First-principles data

c-BN, hydrogen interstitial, defects of charge -1, ignoring scattering from mobile carriers; r2SCAN + T-matrix and Boltzmann transport (remark: this method missed its lab check on dopants that give free carriers; the defect's scattering is probably a little low); threshold defect concentration (lowering the lattice thermal conductivity at 300 K by 10%): 6.3e+18 cm⁻³; threshold defect concentration (lowering the lattice thermal conductivity at 300 K by 50%): 1.1e+20 cm⁻³
4H-SiC, rhodium-on-silicon substitution, 4H phase, defect on the Si h site, charge state +1, without free-carrier scattering, orientationally averaged; r2SCAN + T-matrix and Boltzmann transport (remark: this method missed its lab check on dopants that give free carriers; the defect's scattering is probably a little low); threshold defect concentration (lowering the lattice thermal conductivity at 300 K by 10%): 1.5e+18 cm⁻³; threshold defect concentration (lowering the lattice thermal conductivity at 300 K by 50%): 5.3e+19 cm⁻³
C in Fd-3m, Se on C's site, charge +2, no free-carrier scattering; r2SCAN + T-matrix and Boltzmann transport (remark: this method missed its lab check on dopants that give free carriers); threshold defect concentration (lowering the lattice thermal conductivity at 300 K by 10%): 1.3e+18 cm⁻³; threshold defect concentration (lowering the lattice thermal conductivity at 300 K by 50%): 2.2e+19 cm⁻³
zinc-blende GaAs in F-43m, Sn on Ga's site, charge +1, no free-carrier scattering; PBEsol (partly with r2SCAN force constants) + T-matrix and Boltzmann transport (remark: the same calculation in r2SCAN missed its lab check on dopants that give free carriers; the defect's scattering is probably a little low); threshold defect concentration (lowering the lattice thermal conductivity at 300 K by 10%): 4.5e+19 cm⁻³; threshold defect concentration (lowering the lattice thermal conductivity at 300 K by 50%): 8.6e+20 cm⁻³
wurtzite ZnO in P63mc, As on O's site, neutral, 1 unpaired electron, averaged over directions; HSE06 (partly with r2SCAN force constants) + T-matrix and Boltzmann transport (remark: the same calculation in r2SCAN missed its lab check; leaves out scattering by the defect's spin or reorientation); threshold defect concentration (lowering the lattice thermal conductivity at 300 K by 10%): 4.1e+18 cm⁻³; threshold defect concentration (lowering the lattice thermal conductivity at 300 K by 50%): 7.8e+19 cm⁻³
cubic BAs in F4̄3m, #216, phosphorus interstitial, defects of charge -1, ignoring scattering from mobile carriers; r2SCAN + T-matrix and Boltzmann transport (remark: this method missed its lab check on dopants that give free carriers); threshold defect concentration (lowering the lattice thermal conductivity at 300 K by 10%): 3.6e+17 cm⁻³; threshold defect concentration (lowering the lattice thermal conductivity at 300 K by 50%): 3.8e+18 cm⁻³
zinc-blende InP in F4̄3m, #216, magnesium-on-indium substitution, defects of charge -1, ignoring scattering from mobile carriers; HSE06 (partly with r2SCAN force constants) + T-matrix and Boltzmann transport (remark: the same calculation in r2SCAN missed its lab check on dopants that give free carriers; the defect's scattering is probably a little low; the change in the bonds probably reaches beyond the atoms calculated); threshold defect concentration (lowering the lattice thermal conductivity at 300 K by 10%): 6.5e+18 cm⁻³; threshold defect concentration (lowering the lattice thermal conductivity at 300 K by 50%): 9.3e+19 cm⁻³
bixbyite In₂O₃, fluorine interstitial, defects of charge -1, ignoring scattering from mobile carriers; PBEsol (partly with r2SCAN force constants) + T-matrix and Boltzmann transport (remark: the same calculation in r2SCAN missed its lab check on dopants that give free carriers; the defect's scattering is probably a little low); threshold defect concentration (lowering the lattice thermal conductivity at 300 K by 10%): 1.8e+20 cm⁻³
β-Ga2O3 in C2/m, Cr on Ga's site, octahedral Ga site, neutral, 3 unpaired electrons, averaged over directions; r2SCAN + T-matrix and Boltzmann transport (remark: this method missed its lab check; leaves out scattering by the defect's spin or reorientation); threshold defect concentration (lowering the lattice thermal conductivity at 300 K by 10%): 5e+20 cm⁻³
ZnInGaO4 in R3m, As on In's site, ordered model, charge +2, no free-carrier scattering, averaged over directions; r2SCAN + T-matrix and Boltzmann transport (remark: this method missed its lab check on dopants that give free carriers; the defect's scattering is probably a little low; the real, disordered material conducts heat much less well); threshold defect concentration (lowering the lattice thermal conductivity at 300 K by 10%): 6.5e+19 cm⁻³
hexagonal GaN, fluorine-on-nitrogen substitution, direction-averaged, neutral vacancy-interstitial-type complex with fluorine off-center; HSE06 (partly with r2SCAN force constants) + T-matrix and Boltzmann transport (remark: the same calculation in r2SCAN missed its lab check; rough, as an atom is too loosely held to be harmonic); threshold defect concentration (lowering the lattice thermal conductivity at 300 K by 10%): 2.2e+18 cm⁻³; threshold defect concentration (lowering the lattice thermal conductivity at 300 K by 50%): 3.8e+19 cm⁻³
m-ZrO₂, aluminum-on-zirconium substitution, q = -1, w/o free-carrier scattering, directional avg.; HSE06 (partly with r2SCAN force constants) + T-matrix and Boltzmann transport (remark: the same calculation in r2SCAN missed its lab check on dopants that give free carriers; the defect's scattering is probably a little low; the host's anharmonic force constants fit less well than usual); threshold defect concentration (lowering the lattice thermal conductivity at 300 K by 10%): 7.5e+19 cm⁻³
diamond cubic Si in Fd3̄m, #227, lithium at a substitutional site, net charge: -1, unpaired electrons: 2, free-carrier scattering omitted; r2SCAN + T-matrix and Boltzmann transport (remark: this method missed its lab check on dopants that give free carriers; leaves out scattering by the defect's spin or reorientation; rough, as its electronic state depends on the k-points; rough, as an atom is too loosely held to be harmonic); threshold defect concentration (lowering the lattice thermal conductivity at 300 K by 10%): 1.3e+18 cm⁻³; threshold defect concentration (lowering the lattice thermal conductivity at 300 K by 50%): 2.4e+19 cm⁻³
B3 AlSb, copper-on-aluminum substitution, defects of charge -2, ignoring scattering from mobile carriers; PBEsol (partly with r2SCAN force constants) + T-matrix and Boltzmann transport (remark: the same calculation in r2SCAN missed its lab check on dopants that give free carriers; the defect's scattering is probably a little low); threshold defect concentration (lowering the lattice thermal conductivity at 300 K by 10%): 1.9e+19 cm⁻³; threshold defect concentration (lowering the lattice thermal conductivity at 300 K by 50%): 3.2e+20 cm⁻³
wurtzite AlN in P6₃mc, #186, oxygen interstitial, defect charge q = 0, orientation-averaged; HSE06 (partly with r2SCAN force constants) + T-matrix and Boltzmann transport (remark: the same calculation in r2SCAN missed its lab check); threshold defect concentration (lowering the lattice thermal conductivity at 300 K by 10%): 8.5e+18 cm⁻³; threshold defect concentration (lowering the lattice thermal conductivity at 300 K by 50%): 1.4e+20 cm⁻³
alpha-BeO, germanium-on-beryllium substitution, q = +2, w/o free-carrier scattering, directional avg.; HSE06 (partly with r2SCAN force constants) + T-matrix and Boltzmann transport (remark: the same calculation in r2SCAN missed its lab check on dopants that give free carriers; the defect's scattering is probably a little low); threshold defect concentration (lowering the lattice thermal conductivity at 300 K by 10%): 5.4e+18 cm⁻³; threshold defect concentration (lowering the lattice thermal conductivity at 300 K by 50%): 6.5e+19 cm⁻³
zinc-blende InAs in F-43m, Ta on In's site, charge +2, no free-carrier scattering; r2SCAN + T-matrix and Boltzmann transport (remark: this method missed its lab check on dopants that give free carriers; the defect's scattering is probably a little low; the change in the bonds probably reaches beyond the atoms calculated; the host's gap nearly or wholly closes in this functional); threshold defect concentration (lowering the lattice thermal conductivity at 300 K by 10%): 1e+19 cm⁻³; threshold defect concentration (lowering the lattice thermal conductivity at 300 K by 50%): 1.4e+20 cm⁻³
zinc-blende BP in F4̄3m, #216, molybdenum-on-boron substitution, net charge: +1, unpaired electrons: 2, free-carrier scattering omitted; PBEsol (partly with r2SCAN force constants) + T-matrix and Boltzmann transport (remark: the same calculation in r2SCAN missed its lab check on dopants that give free carriers; leaves out scattering by the defect's spin or reorientation; from a small supercell, whose images affect the defect strongly); threshold defect concentration (lowering the lattice thermal conductivity at 300 K by 10%): 1.3e+18 cm⁻³; threshold defect concentration (lowering the lattice thermal conductivity at 300 K by 50%): 2.2e+19 cm⁻³
α-Al₂O₃ in R3̄c, #167, germanium-on-aluminum substitution, q = -1, w/o free-carrier scattering, directional avg.; r2SCAN + T-matrix and Boltzmann transport (remark: this method missed its lab check on dopants that give free carriers; the defect's scattering is probably a little low); threshold defect concentration (lowering the lattice thermal conductivity at 300 K by 10%): 2.2e+19 cm⁻³; threshold defect concentration (lowering the lattice thermal conductivity at 300 K by 50%): 3.8e+20 cm⁻³
zinc-blende AlAs in F4̄3m, #216, lanthanum-on-aluminum substitution, charge-neutral; PBEsol (partly with r2SCAN force constants) + T-matrix and Boltzmann transport (remark: the same calculation in r2SCAN missed its lab check; from a small supercell, whose images affect the defect strongly); threshold defect concentration (lowering the lattice thermal conductivity at 300 K by 10%): 2e+18 cm⁻³; threshold defect concentration (lowering the lattice thermal conductivity at 300 K by 50%): 3.2e+19 cm⁻³
diamond-cubic Ge in Fd3̄m, #227, lithium at a substitutional site, net charge: -1, unpaired electrons: 2, free-carrier scattering omitted; HSE06 (partly with r2SCAN force constants) + T-matrix and Boltzmann transport (remark: the same calculation in r2SCAN missed its lab check on dopants that give free carriers; leaves out scattering by the defect's spin or reorientation; rough, as its electronic state depends on the k-points; rough, as an atom is too loosely held to be harmonic); threshold defect concentration (lowering the lattice thermal conductivity at 300 K by 10%): 2.5e+18 cm⁻³; threshold defect concentration (lowering the lattice thermal conductivity at 300 K by 50%): 4.5e+19 cm⁻³
zinc-blende AlP in F4̄3m, #216, chlorine-on-phosphorus substitution, defects of charge +2, ignoring scattering from mobile carriers; HSE06 (partly with r2SCAN force constants) + T-matrix and Boltzmann transport (remark: the same calculation in r2SCAN missed its lab check on dopants that give free carriers; the defect's scattering is probably a little low); threshold defect concentration (lowering the lattice thermal conductivity at 300 K by 10%): 3.8e+18 cm⁻³; threshold defect concentration (lowering the lattice thermal conductivity at 300 K by 50%): 8.9e+19 cm⁻³
zinc-blende GaP, oxygen interstitial, charge-neutral; HSE06 (partly with r2SCAN force constants) + T-matrix and Boltzmann transport (remark: the same calculation in r2SCAN missed its lab check; rough, as an atom is too loosely held to be harmonic); threshold defect concentration (lowering the lattice thermal conductivity at 300 K by 10%): 4.8e+18 cm⁻³; threshold defect concentration (lowering the lattice thermal conductivity at 300 K by 50%): 7.5e+19 cm⁻³